DFT results

Compound; System; Functional; Remark; Result
adsorbed W_2 cluster on the clean (001) surface of C54-type TiSi2; lowest-energy isomer identified, without surface reaction; GGA-PBEsol; "the same calculation in r2SCAN+rVV10 missed its lab check; rests on an intact structure that is metastable against reacting with the surface; the thin slab distorts; the surface is metastable, as it has a lower form"; "cluster binding energy per atom vs. separated adatoms on the surface (positive = bound) 0.69 eV; dissociation energy for loss of one atom as an isolated adatom 1.38 eV; E/atom above the bulk metal 2.43 eV; mean adsorption energy per atom relative to free atoms (positive = exothermic) 6.71 eV"
magnesium cluster (n = 5) on a bare TiC(100) substrate; lowest-energy isomer identified, without surface reaction; r2SCAN+rVV10; "this method missed its lab check; a larger cell may hold a lower, longer shape"; "cluster binding energy per atom vs. separated adatoms on the surface (positive = bound) 0.51 eV; dissociation energy for loss of one atom as an isolated adatom 0.63 eV; E/atom above the bulk metal 0.14 eV; mean adsorption energy per atom relative to free atoms (positive = exothermic) 1.67 eV; splitting energy into 3-atom + 2-atom adsorbed clusters 0.85 eV"
2-atom manganese cluster on oxygen-covered Mo(110) (1/2 monolayer, three-fold hollows, 2×1); putative ground state, reactive adsorption included; r2SCAN+rVV10; "this method missed its lab check; it reacts with the surface, and a lower structure may well be missing"; "cluster binding energy per atom vs. separated adatoms on the surface (positive = bound) 0.25 eV; mean adsorption energy per atom relative to free atoms (positive = exothermic) 2.99 eV"
4-atom Fe cluster on the Ir(111) surface; lowest-energy isomer identified, without surface reaction; RPBE; the same calculation in r2SCAN+rVV10 missed its lab check; "cluster binding energy per atom vs. separated adatoms on the surface (positive = bound) 0.11 eV; dissociation energy for loss of one atom as an isolated adatom 0.26 eV; E/atom above the bulk metal 0.37 eV; mean adsorption energy per atom relative to free atoms (positive = exothermic) 3.90 eV; splitting energy into 2-atom + 2-atom adsorbed clusters 0.43 eV"
a 4-atom Sb cluster on bare MgO(100); lowest form found, unreacted with the surface; r2SCAN+rVV10; this method missed its lab check; "cluster binding energy per atom vs. separated adatoms on the surface (positive = bound) 1.77 eV; dissociation energy for loss of one atom as an isolated adatom 2.70 eV; mean adsorption energy per atom relative to free atoms (positive = exothermic) 2.45 eV; splitting energy into 2-atom + 2-atom adsorbed clusters 2.69 eV"
a 6-atom Sn cluster on monolayer 1T-PtSe2; lowest form found, unreacted with the surface; r2SCAN+rVV10; this method missed its lab check; "cluster binding energy per atom vs. separated adatoms on the surface (positive = bound) 1.19 eV; dissociation energy for loss of one atom as an isolated adatom 1.73 eV; mean adsorption energy per atom relative to free atoms (positive = exothermic) 2.83 eV; splitting energy into 4-atom + 2-atom adsorbed clusters 2.11 eV; splitting energy into 3-atom + 3-atom adsorbed clusters 1.95 eV"
Sb_2 supported on Si(100)(2×1)-H, two H per dimer (one on each dimer atom); lowest-energy isomer identified, without surface reaction; rev-vdW-DF2; "the same calculation in r2SCAN+rVV10 missed its lab check; rests on an intact structure that is metastable against reacting with the surface"; "cluster binding energy per atom vs. separated adatoms on the surface (positive = bound) 1.31 eV; dissociation energy for loss of one atom as an isolated adatom 2.62 eV; mean adsorption energy per atom relative to free atoms (positive = exothermic) 1.80 eV"
Fe4 cluster adsorbed on monolayer MoSe2; lowest-energy isomer identified, without surface reaction; HSE06+D3(BJ)//r2SCAN+rVV10; "the same calculation in r2SCAN+rVV10 missed its lab check; rests on an intact structure that is metastable against reacting with the surface; the flat form isn't level"; "cluster binding energy per atom vs. separated adatoms on the surface (positive = bound) 0.75 eV; mean adsorption energy per atom relative to free atoms (positive = exothermic) 1.63 eV; splitting energy into 2-atom + 2-atom adsorbed clusters 1.72 eV"
5-atom Fe cluster on the Ti(0001) surface; lowest-energy isomer identified, without surface reaction; RPBE; "the same calculation in r2SCAN+rVV10 missed its lab check; a larger cell may hold a lower, longer shape; the slab's magnetism may be an artefact; its magnetic state differs between methods"; "cluster binding energy per atom vs. separated adatoms on the surface (positive = bound) 0.20 eV; dissociation energy for loss of one atom as an isolated adatom 0.36 eV; E/atom above the bulk metal 0.22 eV; mean adsorption energy per atom relative to free atoms (positive = exothermic) 4.05 eV"
cluster of 3 Re atoms on the clean β-Mo2N(001) surface; lowest-energy isomer identified, without surface reaction; RPBE; "the same calculation in r2SCAN+rVV10 missed its lab check; rests on an intact structure that is metastable against reacting with the surface"; "cluster binding energy per atom vs. separated adatoms on the surface (positive = bound) 0.63 eV; E/atom above the bulk metal 2.13 eV; mean adsorption energy per atom relative to free atoms (positive = exothermic) 4.92 eV"
a 3-atom Nb cluster on bare TiN(111), ending in Ti; lowest form found, unreacted with the surface; RPBE; "the same calculation in r2SCAN+rVV10 missed its lab check; the program warned about an electronic state; the slab's magnetism may be an artefact"; "cluster binding energy per atom vs. separated adatoms on the surface (positive = bound) 0.63 eV; dissociation energy for loss of one atom as an isolated adatom 0.74 eV; E/atom above the bulk metal 0.75 eV; mean adsorption energy per atom relative to free atoms (positive = exothermic) 5.64 eV"
In4/4H-SiC(0001):H (one H on each top-layer Si); lowest-energy isomer identified, without surface reaction; r2SCAN+rVV10; "this method missed its lab check; a larger cell may hold a lower, longer shape"; "cluster binding energy per atom vs. separated adatoms on the surface (positive = bound) 1.12 eV; dissociation energy for loss of one atom as an isolated adatom 1.98 eV; mean adsorption energy per atom relative to free atoms (positive = exothermic) 1.47 eV; splitting energy into 2-atom + 2-atom adsorbed clusters 2.00 eV"